PrGaO3 (praseodymium orthogallate) in Pm-3m, No. 221
functional: PBEsol
reflectance at 589 nm: 19.76 %
refractive index at 589 nm: 2.593
extinction coefficient at 589 nm: 0.124
refractive index at 193 nm: 2.784
extinction coefficient at 193 nm: 1.019

InSbSeTe2 in R3m, No. 160, P = 4 GPa
functional: r²SCAN+D3(BJ)
reflectance at 589 nm: 51.62 %
refractive index at 589 nm: 4.300
extinction coefficient at 589 nm: 2.731
refractive index at 193 nm: 1.294
extinction coefficient at 193 nm: 1.790

lutetium niobium vanadium oxide (Lu2NbVO8) in C2, No. 5, P = 4.5 GPa
functional: HSE06+BSE
reflectance at 589 nm: 16.30 %
refractive index at 589 nm: 2.354

H4Pb2CuO4I2 in P4mm
functional: LC-ωPBE
reflectance at 589 nm: 6.746 %
refractive index at 589 nm: 1.702
extinction coefficient at 589 nm: 0.000
refractive index at 193 nm: 1.843
extinction coefficient at 193 nm: 0.000

IrB2 (iridium diboride) in Pmmn, No. 59, P = 20 GPa
functional: TASK
reflectance at 589 nm: 55.44 %
refractive index at 589 nm: 2.880
extinction coefficient at 589 nm: 3.286
refractive index at 193 nm: 2.227
extinction coefficient at 193 nm: 1.838

Au6InSn intermetallic in P-6m2, No. 187
functional: LDA
reflectance at 589 nm: 64.07 %
refractive index at 589 nm: 1.887
extinction coefficient at 589 nm: 3.559
refractive index at 193 nm: 1.417
extinction coefficient at 193 nm: 1.851

LaIrSbO6 in P312, No. 149, (0001)-plane biaxial strain: -4.5%
functional: r²SCAN
reflectance at 589 nm: 14.72 %
refractive index at 589 nm: 2.244
extinction coefficient at 589 nm: 0.021
refractive index at 193 nm: 2.662
extinction coefficient at 193 nm: 1.122

VZrCN in P4mm, on the lattice of TiZrCN
functional: OFR2
reflectance at 589 nm: 42.64 %
refractive index at 589 nm: 2.916
extinction coefficient at 589 nm: 2.236
refractive index at 193 nm: 2.045
extinction coefficient at 193 nm: 1.983

magnesium titanium carbide (MgTi3C) in Pm-3m, No. 221, lattice fixed to that of MgZr3C
functional: MS-PBEl
reflectance at 589 nm: 59.74 %
refractive index at 589 nm: 2.849
extinction coefficient at 589 nm: 3.672
refractive index at 193 nm: 1.204
extinction coefficient at 193 nm: 1.466

Ca2RuO4 (dicalcium ruthenate) in I4/mmm, No. 139
functional: r²SCAN
reflectance at 589 nm: 5.703 %
refractive index at 589 nm: 1.585
extinction coefficient at 589 nm: 0.203
refractive index at 193 nm: 2.645
extinction coefficient at 193 nm: 0.938

SnSe2 (stannic selenide) in Pbcn, No. 60
functional: PBEsol
reflectance at 589 nm: 43.75 %
refractive index at 193 nm: 0.921
extinction coefficient at 193 nm: 1.843
measured: SnSe2 (P-3m1): refractive index 3.26 (in the basal plane)

Zn3HgSe2Te2 in Amm2, No. 38, lattice fixed to that of Cd3HgSe2Te2
functional: PBEsol
reflectance at 589 nm: 35.12 %
refractive index at 589 nm: 3.383
extinction coefficient at 589 nm: 1.284
refractive index at 193 nm: 1.409
extinction coefficient at 193 nm: 2.150